Calculated properties

Crystal & Space group & Case & Method & Result \\
\hline
PuSb₂(001) slab & No. 64 & outermost layer Sb, subsurface Pu & r²SCAN+rVV10 & site-projected magnetic moment of the outermost Pu atoms 4.92 Bohr magnetons \\
Mn₅GeB₂(101) slab & No. 140 & outermost layer a half layer of Mn, subsurface Mn and B & r2SCAN & site-projected magnetic moment of the outermost Mn atoms 3.96 Bohr magnetons \\
Mn₂Al₃(110) slab & No. 213 & outermost layer a half layer of Al, subsurface Al & r2SCAN & site-projected magnetic moment of the outermost Mn atoms 3.44 Bohr magnetons \\
Fe₃B₄(112) slab & No. 71 & outermost layer B, subsurface FeB & r2SCAN & site-projected magnetic moment of the outermost Fe atoms 2.40 Bohr magnetons \\
Cu₃(AsO₄)₂(001) slab & No. 2 & outermost layer 2 O, subsurface Cu & r2SCAN & site-projected magnetic moment of the outermost Cu atoms 0.63 Bohr magnetons \\
GdNiP(0001) slab & No. 194 & outermost layer a half layer of Gd, subsurface NiP, pattern: 2 of 2 that end so & r2SCAN & site-projected magnetic moment of the outermost Gd atoms 7.12 Bohr magnetons \\
rhombohedral BiFeO₃(11-20) slab & No. 161 & outermost layer O, subsurface O and O & r²SCAN+U & site-projected magnetic moment of the outermost Fe atoms 3.73 Bohr magnetons \\
MnRhAs & P-62m & (10-10) surface, ending in Mn over As & r2SCAN & site-projected magnetic moment of the outermost Mn atoms 4.05 Bohr magnetons \\
KCrP₂S₇(001) slab & No. 5 & outermost layer a half layer of K, subsurface S & r2SCAN & site-projected magnetic moment of the outermost Cr atoms 2.73 Bohr magnetons \\
orthorhombic LiVO(PO₄) & - & (001) slab, outermost layer a half layer of O, subsurface V, O, P, Li₂O₄, P, O, V and 4 O & r²SCAN+U & site-projected magnetic moment of the outermost V atoms 0.70 Bohr magnetons \\
Cs2RbFe(CN)6 & P21/c & (010) surface, ending in N (out of CN2) over CN (out of CN2), C, Cs, N, C, RbFe, C, N, Cs, C, CN2, CN2 and C & r2SCAN & site-projected magnetic moment of the outermost Fe atoms 0.87 Bohr magnetons \\
calcite-type FeBO3 & R-3c & (10-14) surface, ending in O over FeBO & r²SCAN+U & site-projected magnetic moment of the outermost Fe atoms 3.88 Bohr magnetons \\